Simulation summary

Q: What does DFT-LDA give for rhombohedral La$_2$Ge$_2$Te in R$\bar{3}$m?
A: The mean atomic volume is 26.7 Å³/atom.

Task: estimate the PET-OMat-S (machine-learned potential) result for monoclinic PdPtZn$_{10}$ in C2/m.
Answer: mean atomic volume 14.6 Å³/atom

Q: What does DFT (PBEsol) give for tetragonal GaAlPSb in P$\bar{4}$m2?
A: The compression modulus is 66 GPa.

Q: What does rev-vdW-DF2 give for pyrite-type platinum diantimonide in Pa$\bar{3}$?
A: The DOS near E$_F$ (about ±0.4 eV) is 0.206 states/eV per atom.